We ran r2SCAN+U on Co2SbO5 [P1] and found that its net magnetic moment μ is 0.00 Bohr magnetons per atom.
When the nickel sulfide Ni2S5 [P21] is calculated with DFT-PBE, the net magnetic moment μ is 0.00 Bohr magnetons per atom.
We ran hybrid DFT (HSE06) on NH4F [P63mc] and found that its net magnetic moment μ is 0.00 Bohr magnetons per atom.
We ran r2SCAN+rVV10 on Pb(OH)2 (lead hydroxide) [P31m] and found that its net magnetic moment μ is 0.00 Bohr magnetons per atom.
We ran DFT-PBE on M'-type yttrium tantalate and found that its net magnetic moment μ is 0.00 Bohr magnetons per atom.
When the Cs-Mg-Cd compound CsMgCd [P-43m] is calculated with DFT (r2SCAN), the net magnetic moment μ is 0.00 Bohr magnetons per atom.
We ran DFT (r2SCAN) on SrAl2O4 (strontium aluminate) [I-4] and found that its net magnetic moment μ is 0.00 Bohr magnetons per atom.
When the cesium zinc aluminum selenide CsZnAlSe3 [P2221] is calculated with DFT (r2SCAN), the net magnetic moment μ is 0.00 Bohr magnetons per atom.